Simulation summary

With HSE06 hybrid DFT, we obtain for C_O close to the interface of the a-SiO2/a-InGaZnO4 heterostructure, model no. 2 (in the amorphous InGaZnO4, 4.0 Å away from interface 1) (remark: one site in one model; one charge is only metastable; includes a wider rearrangement of the stack; an unsure charge correction; this method missed its lab check) a transition level above valence band of amorphous InGaZnO4 (+4/+3) of 4.53 eV.